Computed values

(2×1) structure of the clean Si₀.₇₅Ge₀.₂₅(001) surface, reaction Si2H6(g) → Si2H5* + H* (dissociative adsorption) at the two atoms of one dimer (bare Si and bare Si), surface cell area 2.41 nm²
functional: transition-state theory on r2SCAN+rVV10
remark: this method missed its lab check on barriers; one random arrangement of the alloy
log10 of the rate of crossing the barrier in s⁻¹ (from the gas at 1 Torr, per free site, 400 °C): 3.9
log10 of the rate of crossing the barrier in s⁻¹ (from the gas at 1 Torr, per free site, 600 °C): 3.3
log10 of the rate of crossing the barrier in s⁻¹ (from the gas at 1 Torr, per free site, 800 °C): 3.0
log10 of the rate of crossing the barrier in s⁻¹ (from the gas at 1 Torr, per free site, 1000 °C): 2.8
log10 of the rate constant of crossing the barrier in s⁻¹ (from the adsorbed state, 400 °C): 10.3
log10 of the rate constant of crossing the barrier in s⁻¹ (from the adsorbed state, 600 °C): 10.6

reaction Ru(cymene)(chd)* + O* → Ru(cyclo[C(CH(CH2)(CH3))CHCHC(CH3)CHCH])(chd)* + OH* on Ru(10-15) precovered with 5.9 O per nm², 1.69 nm² cell, chd: 1,3-cyclohexadiene, cymene: p-cymene
functional: r2SCAN+rVV10//rev-vdW-DF2
remark: the same calculation in rev-vdW-DF2 missed its lab check on clean surfaces' barriers; the layer rearranges into a higher form than its reference, and a lower one may exist; the search may have missed a lower arrangement of the layer; the clean surface's cell may differ in width
energy of the transition state less that on the clean surface, both relative to the gas: 3.11 eV

hydroxylated (1̄11) face of monoclinic-phase HfO₂ bearing 2.3 terminal and 2.3 bridging OH groups per square nanometer, surface Hf atom (bonded to 6 O, and to N of the adsorbate; 1.7 Å below the adsorbate-free surface's top heavy atom) beside the adsorbed product of the step O-Hf(NEtMe)3* + H2O → O-Hf(NEtMe)2(OH)* + HNEtMe (earlier: Hf(NEtMe)4 binds at O-H and loses NEtMe as HNEtMe), adsorbed at an areal density of 0.76/nm²
functional: HSE06 ΔSCF on r2SCAN+rVV10 geometries
remark: its lab check passed, but had no case like this; the product may have lower forms; less sure for a transition metal in a compound
core-level Hf 4f7/2 binding-energy shift (relative to the substrate's own line): 0.10 eV

the gas-phase dissociative electron attachment e⁻ + GaMe(AsH3) → Ga(AsH3)⁻ + CH3
functional: PBE0-D3(BJ)//ωB97X-D3(BJ)
remark: not checked against measurements
thermochemical threshold energy at 0 K: 1.99 eV